With r2SCAN, we obtain for DyTaO4 in P2/c a largest spin moment on one atom of 4.919 μB. Calculations on Sr3ZrTi2O9 in P-3m1 (+1.5% biaxial strain in the (11-20) plane) with PBEsol yield a theoretical smallest direct gap of 2.281 eV. Calculations on RuRhCo2 in #166 with MACE-MPA-0 (machine-learned potential) yield an elastic constant C44 of 113.1 GPa, a Poisson's ratio (Hill average) of 0.266, a longitudinal speed of sound in a polycrystal of 6.190 km/s, a transverse speed of sound in a polycrystal of 3.496 km/s and an elastic Debye temperature of 495.5 K. Calculations on Zr6BiSb in #187 with PBE (remark: doubtful: the average over energy may be far from the value at the Fermi level itself, and can even change the other way) yield a density of states within about 0.2 eV of the Fermi level of 1.213 states/eV per atom. With PBE, we obtain for ZrGe3O8 in #21 (+1% biaxial strain in the (001) plane, other dimensions held) a theoretical smallest direct gap of 2.150 eV. With PBEsol, we obtain for hexagonal BaZrSe3 in P63/mmc a volume of 28.0 Å³ per atom. With MACE-MPA-0 (machine-learned potential), we obtain for Sn5Ge3 in Cm (Cm order with 62% unlike pairs) an energy relative to the Cm order with 75% unlike pairs of 7.946 meV/atom. With r2SCAN, we obtain for Cd4SSe2Te in #6 (-2% biaxial strain in the (001) plane) a mean electron mass of 0.11 electron masses.